First-principles data

r²SCAN+rVV10 run on SiO2(101) (α-cristobalite, 4.9 single silanols/nm²), band of the skeletal bend at Al bonded to C and three O (mixed with the rock of CH3 bonded to C; one mode per cell) at the reacting site after the step O-SiMe3* + [AlMe2(OiPr)]2 → O-Al2Me3(OiPr)2* + SiMe4 (earlier: SiMe3(NMe2) binds at O-H and loses NMe2 as HNMe2), in-plane cell area of 1.6 nm² (remark: not checked against measurements; the product may have lower forms; less sure, as it couples to atoms that were held) finished: I_IR per cell (E ⊥ surface) = 0.0 km/mol